formula & case & functional & remark & impurity segregation energy at its preferred segregation site, relative to its preferred site in bulk ruthenium (negative if bound) [eV] \\
\hline
Ta at the symmetric tilt GB in hcp Ru with boundary plane (11-24) and tilt axis [1-100] & solute concentration per unit boundary area: 1.55 nm⁻² & r²SCAN & this method missed its lab check & -0.42 \\